{"formula": "Co2Fe3Sn(PO4)6", "sg": "No. 1", "xc": "r²SCAN+U", "electrons per atom (filled shells, Sn 5p)": 0.9, "band centre from the Fermi level (filled shells, Sn 5p) [eV]": -6.04, "electrons per atom (filled shells, P 3p)": 1.0, "band centre from the Fermi level (filled shells, P 3p) [eV]": -5.20, "electrons per atom (filled shells, O 2p)": 5.1, "band centre from the Fermi level (filled shells, O 2p) [eV]": -3.00}
{"formula": "ScZrCoNi", "sg": "No. 216", "xc": "r2SCAN", "electrons per atom (filled shells, Sc 3d)": 1.9, "band centre from the Fermi level (filled shells, Sc 3d) [eV]": -2.28, "electrons per atom (filled shells, Zr 4d)": 3.3, "band centre from the Fermi level (filled shells, Zr 4d) [eV]": -2.41, "electrons per atom (filled shells, Co 3d)": 7.8, "band centre from the Fermi level (filled shells, Co 3d) [eV]": -2.34}
{"formula": "RhCu14Zn", "sg": "No. 38", "xc": "r2SCAN", "electrons per atom (filled shells, Rh 4d)": 8.7, "band centre from the Fermi level (filled shells, Rh 4d) [eV]": -2.36, "electrons per atom (filled shells, Cu 3d)": 9.8, "band centre from the Fermi level (filled shells, Cu 3d) [eV]": -2.93, "electrons per atom (filled shells, Zn 3d)": 10, "band centre from the Fermi level (filled shells, Zn 3d) [eV]": -7.50}
{"formula": "Y2CoRh", "sg": "No. 38", "xc": "r2SCAN", "electrons per atom (filled shells, Y 4d)": 2.0, "band centre from the Fermi level (filled shells, Y 4d) [eV]": -1.96, "electrons per atom (filled shells, Co 3d)": 7.8, "band centre from the Fermi level (filled shells, Co 3d) [eV]": -2.08, "electrons per atom (filled shells, Rh 4d)": 8.5, "band centre from the Fermi level (filled shells, Rh 4d) [eV]": -2.46}
{"formula": "Mg2WB6", "sg": "No. 191", "xc": "r2SCAN", "electrons per atom (filled shells, W 5d)": 4.8, "band centre from the Fermi level (filled shells, W 5d) [eV]": -3.97, "electrons per atom (filled shells, B 2p)": 2.8, "band centre from the Fermi level (filled shells, B 2p) [eV]": -5.07}
{"formula": "Bi3ReO8", "sg": "No. 199", "xc": "r2SCAN", "electrons per atom (filled shells, Bi 6s)": 1.7, "band centre from the valence band top (filled shells, Bi 6s) [eV]": -7.87, "electrons per atom (filled shells, Bi 6p)": 1.3, "band centre from the valence band top (filled shells, Bi 6p) [eV]": -3.03, "electrons per atom (filled shells, Re 5d)": 3.9, "band centre from the valence band top (filled shells, Re 5d) [eV]": -5.61}
{"formula": "La2Ir3PtGe4", "sg": "P-4m2", "xc": "r2SCAN", "electrons per atom (filled shells, La 5d)": 2.2, "band centre from the Fermi level (filled shells, La 5d) [eV]": -2.90, "electrons per atom (filled shells, La 4f)": 0.2, "band centre from the Fermi level (filled shells, La 4f) [eV]": -2.04, "electrons per atom (filled shells, Ir 5d)": 8.1, "band centre from the Fermi level (filled shells, Ir 5d) [eV]": -2.97}
{"formula": "Ti4MnPt5", "sg": "No. 47", "xc": "r2SCAN", "electrons per atom (filled shells, Ti 3d)": 2.9, "band centre from the Fermi level (filled shells, Ti 3d) [eV]": -2.24, "electrons per atom (filled shells, Mn 3d)": 5.5, "band centre from the Fermi level (filled shells, Mn 3d) [eV]": -3.05, "electrons per atom (filled shells, Pt 5d)": 8.9, "band centre from the Fermi level (filled shells, Pt 5d) [eV]": -4.15}
{"formula": "ZrV3B4", "sg": "No. 25", "xc": "r2SCAN", "electrons per atom (filled shells, Zr 4d)": 3.1, "band centre from the Fermi level (filled shells, Zr 4d) [eV]": -2.42, "electrons per atom (filled shells, V 3d)": 3.9, "band centre from the Fermi level (filled shells, V 3d) [eV]": -2.02, "electrons per atom (filled shells, B 2p)": 2.6, "band centre from the Fermi level (filled shells, B 2p) [eV]": -4.04}
{"formula": "La6Ag3N", "sg": "No. 14", "xc": "r2SCAN", "electrons per atom (filled shells, N 2p)": 3.9, "band centre from the Fermi level (filled shells, N 2p) [eV]": -3.33}
{"formula": "Pt2ZnAl2", "sg": "No. 127", "xc": "r2SCAN", "electrons per atom (filled shells, Pt 5d)": 9.1, "band centre from the Fermi level (filled shells, Pt 5d) [eV]": -4.51, "electrons per atom (filled shells, Zn 3d)": 10, "band centre from the Fermi level (filled shells, Zn 3d) [eV]": -7.94, "electrons per atom (filled shells, Al 3p)": 2.4, "band centre from the Fermi level (filled shells, Al 3p) [eV]": -4.88}
{"formula": "Bi2MnTiO6", "sg": "No. 146", "xc": "r²SCAN+U", "electrons per atom (filled shells, Bi 6s)": 1.8, "band centre from the valence band top (filled shells, Bi 6s) [eV]": -9.14, "electrons per atom (filled shells, Bi 6p)": 1.3, "band centre from the valence band top (filled shells, Bi 6p) [eV]": -4.60, "electrons per atom (filled shells, Mn 3d)": 5.2, "band centre from the valence band top (filled shells, Mn 3d) [eV]": -2.36}
{"formula": "K2Ag2PaSe4", "sg": "No. 12", "xc": "r²SCAN+rVV10", "electrons per atom (filled shells, K 3p)": 6.0, "band centre from the valence band top (filled shells, K 3p) [eV]": -14.74, "electrons per atom (filled shells, Ag 4d)": 9.8, "band centre from the valence band top (filled shells, Ag 4d) [eV]": -4.65, "electrons per atom (filled shells, Pa 6d)": 2.5, "electrons per atom (filled shells, Pa 5f)": 1.9}
{"formula": "Np2H2SeS", "sg": "No. 164", "xc": "r2SCAN", "electrons per atom (filled shells, Np 6d)": 2.0, "electrons per atom (filled shells, Np 5f)": 4.2, "band centre from the valence band top (filled shells, Np 5f) [eV]": -0.42, "electrons per atom (filled shells, H 1s)": 1.1, "band centre from the valence band top (filled shells, H 1s) [eV]": -3.72, "electrons per atom (filled shells, Se 4p)": 4.4}
{"formula": "C12H14O4S", "sg": "P21", "xc": "r²SCAN+rVV10", "electrons per atom (filled shells, C 2p)": 2.8, "band centre from the valence band top (filled shells, C 2p) [eV]": -4.59, "electrons per atom (filled shells, H 1s)": 0.7, "band centre from the valence band top (filled shells, H 1s) [eV]": -5.03, "electrons per atom (filled shells, O 2p)": 4.6, "band centre from the valence band top (filled shells, O 2p) [eV]": -3.53}
{"formula": "WO3", "sg": "P63/mcm", "xc": "r2SCAN", "electrons per atom (filled shells, W 5d)": 3.0, "band centre from the valence band top (filled shells, W 5d) [eV]": -4.49, "electrons per atom (filled shells, O 2p)": 4.8, "band centre from the valence band top (filled shells, O 2p) [eV]": -2.83}
{"formula": "Sr2Eu2SnF10", "sg": "I4/mmm", "xc": "r2SCAN", "electrons per atom (filled shells, Eu 5d)": 0.6, "band centre from the Fermi level (filled shells, Eu 5d) [eV]": -8.14, "electrons per atom (filled shells, Eu 4f)": 6.9, "band centre from the Fermi level (filled shells, Eu 4f) [eV]": -0.21, "electrons per atom (filled shells, Sn 5s)": 1.8, "band centre from the Fermi level (filled shells, Sn 5s) [eV]": -7.19}
{"formula": "Hf2MnZn6", "sg": "No. 164", "xc": "r2SCAN", "electrons per atom (filled shells, Hf 5d)": 3.6, "band centre from the Fermi level (filled shells, Hf 5d) [eV]": -1.84, "electrons per atom (filled shells, Mn 3d)": 5.8, "band centre from the Fermi level (filled shells, Mn 3d) [eV]": -2.77, "electrons per atom (filled shells, Zn 3d)": 9.9, "band centre from the Fermi level (filled shells, Zn 3d) [eV]": -7.49}
{"formula": "Zn2GaSn", "sg": "No. 122", "xc": "r2SCAN", "electrons per atom (filled shells, Sn 5s)": 1.6, "band centre from the Fermi level (filled shells, Sn 5s) [eV]": -7.12, "electrons per atom (filled shells, Sn 5p)": 3.1, "band centre from the Fermi level (filled shells, Sn 5p) [eV]": -2.76}
{"formula": "ZrTl", "sg": "No. 123", "xc": "r2SCAN", "electrons per atom (filled shells, Zr 4d)": 3.1, "band centre from the Fermi level (filled shells, Zr 4d) [eV]": -1.53, "electrons per atom (filled shells, Tl 6s)": 1.2, "band centre from the Fermi level (filled shells, Tl 6s) [eV]": -7.20, "electrons per atom (filled shells, Tl 6p)": 2.2, "band centre from the Fermi level (filled shells, Tl 6p) [eV]": -2.77}
{"formula": "UZr4N5", "sg": "No. 87", "xc": "r2SCAN", "electrons per atom (filled shells, U 6d)": 2.1, "band centre from the Fermi level (filled shells, U 6d) [eV]": -4.90, "electrons per atom (filled shells, U 5f)": 2.9, "band centre from the Fermi level (filled shells, U 5f) [eV]": -1.64, "electrons per atom (filled shells, Zr 4d)": 2.5, "band centre from the Fermi level (filled shells, Zr 4d) [eV]": -3.71}
{"formula": "Ho3Cu4Sn4", "sg": "No. 12", "xc": "r2SCAN", "electrons per atom (filled shells, Ho 5d)": 2.3, "band centre from the Fermi level (filled shells, Ho 5d) [eV]": -2.46, "electrons per atom (filled shells, Cu 3d)": 9.7, "band centre from the Fermi level (filled shells, Cu 3d) [eV]": -3.23, "electrons per atom (filled shells, Sn 5s)": 1.4, "band centre from the Fermi level (filled shells, Sn 5s) [eV]": -7.96}
{"formula": "TlAgNpCl6", "sg": "P-31c", "xc": "r²SCAN+U", "electrons per atom (filled shells, Tl 6s)": 2.0, "band centre from the valence band top (filled shells, Tl 6s) [eV]": -3.40, "electrons per atom (filled shells, Tl 6p)": 0.6, "electrons per atom (filled shells, Ag 4d)": 9.9, "band centre from the valence band top (filled shells, Ag 4d) [eV]": -1.56, "electrons per atom (filled shells, Np 6d)": 2.1}
{"formula": "wolframite-type GaNbO4", "xc": "r2SCAN", "electrons per atom (filled shells, O 2p)": 4.9, "band centre from the valence band top (filled shells, O 2p) [eV]": -2.29}
{"formula": "ScCm2NbO7", "sg": "No. 74", "xc": "r2SCAN", "electrons per atom (filled shells, Sc 3d)": 1.1, "band centre from the valence band top (filled shells, Sc 3d) [eV]": -3.13, "electrons per atom (filled shells, Cm 6d)": 1.1, "band centre from the valence band top (filled shells, Cm 6d) [eV]": -3.65, "electrons per atom (filled shells, Cm 5f)": 7.1, "band centre from the valence band top (filled shells, Cm 5f) [eV]": -1.30}
{"formula": "Rh2Pt6Sn", "sg": "No. 136", "xc": "r2SCAN", "electrons per atom (filled shells, Sn 5p)": 2.6, "band centre from the Fermi level (filled shells, Sn 5p) [eV]": -5.08}
{"formula": "BaAl2Sb2", "sg": "No. 166", "xc": "r²SCAN+rVV10", "electrons per atom (filled shells, Ba 5p)": 6.0, "band centre from the Fermi level (filled shells, Ba 5p) [eV]": -14.56, "electrons per atom (filled shells, Al 3p)": 2.0, "electrons per atom (filled shells, Sb 5s)": 1.5, "band centre from the Fermi level (filled shells, Sb 5s) [eV]": -10.02, "electrons per atom (filled shells, Sb 5p)": 4.1}
{"formula": "CaRhPdGa2", "sg": "No. 119", "xc": "r2SCAN", "electrons per atom (filled shells, Ga 4p)": 2.4, "band centre from the Fermi level (filled shells, Ga 4p) [eV]": -2.89}
{"formula": "LiPd2In", "sg": "No. 139", "xc": "r2SCAN", "electrons per atom (filled shells, Pd 4d)": 9.4, "band centre from the Fermi level (filled shells, Pd 4d) [eV]": -3.00, "electrons per atom (filled shells, In 5s)": 1.2, "band centre from the Fermi level (filled shells, In 5s) [eV]": -6.10, "electrons per atom (filled shells, In 5p)": 2.2, "band centre from the Fermi level (filled shells, In 5p) [eV]": -3.15}
{"formula": "Ti2NbPt9", "sg": "No. 123", "xc": "r2SCAN", "electrons per atom (filled shells, Ti 3d)": 2.7, "band centre from the Fermi level (filled shells, Ti 3d) [eV]": -3.54, "electrons per atom (filled shells, Nb 4d)": 4.1, "band centre from the Fermi level (filled shells, Nb 4d) [eV]": -4.24, "electrons per atom (filled shells, Pt 5d)": 8.9, "band centre from the Fermi level (filled shells, Pt 5d) [eV]": -4.35}
{"formula": "Ti8Nb6Al", "sg": "No. 148", "xc": "r2SCAN", "electrons per atom (filled shells, Ti 3d)": 2.9, "band centre from the Fermi level (filled shells, Ti 3d) [eV]": -1.23, "electrons per atom (filled shells, Nb 4d)": 4.4, "band centre from the Fermi level (filled shells, Nb 4d) [eV]": -1.71, "electrons per atom (filled shells, Al 3p)": 2.5, "band centre from the Fermi level (filled shells, Al 3p) [eV]": -2.42}
{"formula": "CsOH·2H2O", "sg": "No. 29", "xc": "r2SCAN", "electrons per atom (filled shells, Cs 5p)": 6.0, "band centre from the valence band top (filled shells, Cs 5p) [eV]": -6.22, "electrons per atom (filled shells, O 2p)": 5.1, "band centre from the valence band top (filled shells, O 2p) [eV]": -2.42, "electrons per atom (filled shells, H 1s)": 0.4, "band centre from the valence band top (filled shells, H 1s) [eV]": -5.86}